{"formula": "tetragonal HfMn4As2", "sg": "P42/mnm", "xc": "MACE-MPA-0 (machine-learned potential)", "mean atomic volume [A^3/atom]": 13.6}